a freestanding (001)-oriented ZrO<sub>2</sub> thin film 6 cation layers thick, cut from the ferroelectric orthorhombic Pca2_1 phase (polar direction c, 1×2 lateral cell, positive face capped with 2 OH⁻ and negative face with 2 H⁺, 2 Dy atoms on the Zr sublattice and 1 vacant O site per 53 Å² cell, dopants confined to the outermost cation layer of the negative-polarity face) was studied in PBEsol on r²SCAN+rVV10 geometries (remark: not checked against measurements), where its dopant solution energy per Dy atom, bixbyite Dy<sub>2</sub>O<sub>3</sub> consumed and monoclinic ZrO<sub>2</sub> released equals -0.368 eV per Dy. Within PBEsol on r²SCAN+rVV10 geometries, a freestanding (001)-oriented Hf<sub>0.5</sub>Zr<sub>0.5</sub>O<sub>2</sub> thin film 6 cation layers thick, cut from the ferroelectric orthorhombic Pca2_1 phase (polarization parallel to c, Hf and Zr on alternate planes, 1×2 cell, 2 × (OH⁻ added at the polarization's positive face, H⁺ added at its negative face), 2 Dy substituting Hf and 1 O vacancy per 53 Å² cell, dopants in the middle layers of the film) (remark: not checked against measurements; includes the doped film's leaving its phase; includes a move of the O vacancy to the surface) is found to have a dopant solution energy per Dy atom, bixbyite Dy<sub>2</sub>O<sub>3</sub> consumed and monoclinic HfO<sub>2</sub> released of -0.399 eV per Dy.